Crystal & Space group & System & Method & Remark & Result & measured \\
\hline
Li₂MgTiO₄(100) & #119 & t_film = 4.0 Å & MACE-MPA-0 (machine-learned potential) & - & surface energy γ 0.5 J m⁻² & - \\
LaAuO₃ & #11 & magnesium incorporated on the gold sublattice, 1-in-6 replacement & CAM-B3LYP & - & theoretical widest gap in the density of states around EF 3.495 eV; theoretical E_gap (HOMO-LUMO) 2.175 eV; total spin magnetic moment of the cell 1 μB; largest atomic spin magnetic moment 0.316 μB & - \\
KTe₃O₆F & #148 & barium incorporated on the potassium sublattice, 1-in-4 replacement & SOGGA & - & ΔE_sub -1.0 eV & - \\
PdCuSn & #139 & neutral copper on the tin site, 30-atom simulation cell & r2SCAN meta-GGA & - & density of states N(E) averaged over approximately EF ± 0.4 eV 0.386 states/eV per atom & - \\
Ta₂Mo₃ & #123 & - & MACE-MPA-0 (machine-learned potential) & - & bulk modulus 285 GPa & - \\
UReB₃ & #194 & lanthanum incorporated on the uranium sublattice, 1-in-6 replacement & LDA+SOC & - & ΔE_sub 1.7 eV & - \\
Nb2CrFe3 & R-3m & - & GGA-PBEsol & - & a-axis length 4.817 angstrom; unit-cell parameter c 11.23 angstrom; crystal density 8.942 g/cm³; mean NN distance 2.460 angstrom; average bond length from Fe to its 12 closest atoms 2.575 angstrom & - \\
Sr₄SbAs & #123 & yttrium incorporated on the strontium sublattice, 1-in-16 replacement & WC & doubtful: it includes the strain energy of another functional's geometry & ΔE_sub -0.2 eV & - \\
ZrTaCSn(112̄0) & #164 & t_film = 8.2 Å & GGA-PBEsol & - & surface energy γ 2.2 J m⁻² & - \\
Cs2WBr6 & Fm-3m & (110) surface, 11.2 Å film & mBEEF & - & WF 4.6 eV & - \\
Na₂CdMnCl₆ & #146 & neutral manganese interstitial, supercell size: 30 atoms, reference: pure elements & BLYP & doubtful: it includes the strain energy of another functional's geometry & ΔEf 2.2 eV & - \\
4H-CdBr₂ & - & 2D slab, 2 layers thick & rVV10 & - & cleavage energy Ecl 0.3 J m⁻² & - \\
GaAlIn₄P₃Sb₃ & #25 & - & GGA-PBEsol & - & theoretical Vickers hardness (Hv, empirical model) 4.356 GPa; aggregate compressional wave velocity VP 4.329 km/s; polycrystalline shear wave velocity 2.386 km/s; ΘD (elastic) 261.7 K & - \\
Rh₂In₅ & #12 & - & HSE06 hybrid DFT & - & theoretical band gap 0.0 eV & - \\
RbCrI₃ & #12 & - & r2SCAN+rVV10 & doubtful: it includes the strain energy of another functional's geometry & formation energy per atom -1.3 eV/atom & - \\
HfTa₅Mo₆(001) & #71 & t_film = 20.4 Å & GGA-PBEsol & - & surface energy γ 2.9 J m⁻² & - \\
monoclinic As₂Se₃ & - & gallium incorporated on the arsenic sublattice (site 1 of 2), 1-in-16 replacement & r2SCAN+D3(BJ) & - & ΔE_sub -0.4 eV & - \\
YCuS₂ & #156 & - & r2SCAN meta-GGA & - & a-axis length 3.909 angstrom; unit-cell parameter c 6.117 angstrom; crystal density 4.442 g/cm³; mean NN distance 2.404 angstrom; shortest nearest-neighbor distance 2.285 angstrom & - \\
MgBi2F12 & P-1 & - & PET-MAD-S 1.6+D3(BJ) (machine-learned potential) & - & mean atomic volume 14 A^3/atom & - \\
Sc2Ni5Cu5 & Pmmm & neutral Sc vacancy (next to 10 Cu and 8 Ni), 24-atom cell, from the pure elements & GGA-PBEsol & - & ΔEf 3.8 eV & - \\
ThTlAuSeS₂ & #63 & - & PBE0 & - & theoretical band gap 2.7 eV & - \\
MgCu4Sn-type MgYNi₄ & - & - & r2SCAN meta-GGA & - & a-axis length 6.941 angstrom & a = 7.023 Å (C15b, 298 K, phase in as-cast multiphase alloy, some Cu on Ni sites, XRD Rietveld refinement) \\
Mg₄AuCu & #97 & neutral gold on the magnesium site, 48-atom simulation cell & SOGGA & - & density of states N(E) averaged over approximately EF ± 0.4 eV 0.362 states/eV per atom & - \\
Ti₄BiN₂S & #187 & neutral titanium on the bismuth site, supercell size: 32 atoms, reference: pure elements & MS0 & doubtful: it includes the strain energy of another functional's geometry & ΔEf 0.0 eV & - \\
Cs3Rb3Bi2 & P3m1 & (11-20) surface, 12.9 Å film & GGA-PBEsol & - & surface energy γ 0.2 J m⁻² & - \\
Y₂TiInN & #123 & vanadium incorporated on the titanium sublattice, dopant: V, 25% & r2SCAN+D3(BJ) & - & density of states N(E) averaged over approximately EF ± 0.4 eV 0.430 states/eV per atom; DOS spin polarization near EF 6.87 %; total spin magnetic moment of the cell 7.689 μB; largest atomic spin magnetic moment 2.024 μB & - \\
Ag₂ClBr(100) & #42 & t_film = 16.8 Å & GGA-PBEsol & - & E_vac − E_VBM 6.1 eV & - \\
Zr₃PdCu₂Al₃ & #157 & neutral copper on the aluminum site, 27-atom simulation cell & OFR2 & - & density of states N(E) averaged over approximately EF ± 0.4 eV 0.659 states/eV per atom & - \\
Zr₃Ti₅N₈ & #166 & bismuth incorporated on the zirconium sublattice (site 1 of 2), dopant: Bi, 16.7% & r2SCAN-L & - & density of states N(E) averaged over approximately EF ± 0.4 eV 0.388 states/eV per atom & - \\
RuWO₅ & #38 & sulfur incorporated on the oxygen sublattice (next to 2 Ru and 1 W), 1-in-20 replacement & r2SCAN+rVV10 & doubtful: the cells may differ in a second way, such as a distortion that only some of them made, so their differences needn't come from the stated change & density of states N(E) averaged over approximately EF ± 0.4 eV 0.216 states/eV per atom & - \\
Ag₃CuAl₂ & #156 & silicon incorporated on the aluminum sublattice (site 2 of 2), 1-in-8 replacement & r2SCAN meta-GGA & - & a-axis length 2.850 angstrom; unit-cell parameter c 13.52 angstrom; average distance from the dopant site to its 12 nearest neighbors 2.833 angstrom; relative variation of the volume per atom -0.211 % & - \\
La8Bi2AsP3Te2 & C2/m & - & GGA-PBEsol & - & mean atomic volume 30 A^3/atom & - \\